Simulation summary

ωB97X-D3(BJ) gives the complex of GeH3Cl with AlH2Cl formed when GeH2Cl2 and AlH3 exchange ligands in the gas phase (2S+1 = 1) a Ge–Cl distance (bond broken in the reaction) of 3.43 angstrom, a Ge-Cl Mayer bond order (bond broken by the reaction) of 0.06, an Al–H distance (bond broken in the reaction) of 3.27 angstrom, an Al-H Mayer bond order (bond broken by the reaction) of 0.00, a Ge–H separation for the bond created by the reaction of 1.52 angstrom and a MBO of the Ge–H bond that forms in the reaction of 0.95. ωB97X-D3(BJ) predicts that the gas-phase abstraction GeCl4 + GeH3 → GeCl3 + GeH3Cl has a newly formed Ge–Cl bond distance in product 2 of 2.15 angstrom, a Mayer bond order of the new Ge-Cl bond in the second product of 1.01 and a q(Ge) (Hirshfeld, second product) of 0.33 e.